| Crystal | Case | Method | Remark | Result |
|---|---|---|---|---|
| clean (0001) surface of cobalt | surface Co atom (bonded to 9 Co, and to Si of the adsorbate; level with the adsorbate-free surface's top heavy atom) beside the adsorbed product of the step SiCl4 → SiCl3* + Cl*, coverage 1.19 × 10¹⁴ cm⁻² | r²SCAN ΔSCF on r²SCAN+rVV10 geometries | its lab check passed, but had no case like this; the product may have lower forms; about the mean of a spin-split line | Co 2p3/2 BE shift from the substrate signal 0.02 eV; Co 2p3/2 BE shift from the substrate line (initial-state part only) -0.17 eV; final-state contribution to the Co 2p3/2 core-level shift relative to the substrate peak 0.19 eV |
| short-circuited Mo(110)/Hf0.5Zr0.5O2(001)/Mo(110) capacitor with a polar Pca2_1 film | 8 cation planes thick, ordered alloy, bcc Mo strained to fit the film, single domain, polarization counted from cubic fluorite, with Si in place of all the outermost cations at its top interface | r²SCAN+rVV10 | not checked against measurements; an interface reacted | shift in the average of the top and bottom electron barriers on switching the polarization from down to up -0.35 eV |